First-principles data

ReCoSr₂O₆ (I4/m, no. 87), (1 0 0) slab, 5.6 Å thick layer by DFT (PBE) (remark: not the ground state) => net magnetic moment μ 0.20 μB/atom
B2 CoFe (Pm-3m), (110) surface, 12.1 Å film by r2SCAN meta-GGA => net magnetic moment μ 2.38 μB/atom
AgCo (P4/nmm, no. 129), (1 1 0) slab, 5.8 Å thick layer by DFT (PBE) => net magnetic moment μ 0.91 μB/atom
elemental iron, (110)-oriented slab, approximately 8 Å thick by WC => net magnetic moment μ 2.43 μB/atom
NiPtCoRu (P4mm, no. 99), (1 1 0) slab, 7.4 Å thick layer by r2SCAN meta-GGA => net magnetic moment μ 0.79 μB/atom
ZnMnCl₄, two-dimensional structure by DFT-LDA => net magnetic moment μ 0.83 μB/atom
orthorhombic gadolinium scandium oxide, (0 0 1) slab, 5.4 Å thick layer by r2SCAN meta-GGA => net magnetic moment μ 1.40 μB/atom
Ni₃LiNa₂O₆ (P-1, no. 2), (0 0 1) slab, 12.4 Å thick layer by DFT (PBE) => net magnetic moment μ 0.25 μB/atom